Calculated properties

We ran LDA on a Cu₂In₂Sb(010) slab (C2/m) (11.5 Å thick) and found that its near-Fermi-level density of states (DOS, window half-width ≈ 0.2 eV) is 0.368 states/eV per atom.
When a (110)-oriented film of MgTaPt₂ (thickness ~12 Å, In replacing the outermost Mg atoms) is calculated with HISS (remark: doubtful), the near-Fermi-level density of states (DOS, window half-width ≈ 0.2 eV) is 0.369 states/eV per atom.